DFT results

## orthorhombic TiAsTe (space group Immm)
r2SCAN results
remark: may be too low, without LO-TO splitting
highest phonon frequency: 297 cm-1